- monolayer MoSSe (S side down) on a Fe(110) electrode: r2SCAN+rVV10 with HSE06 band edges (remark: this method failed a lab check: a barrier's change between two contacts, against spectra) electron barrier 0.640 eV, hole barrier 1.31 eV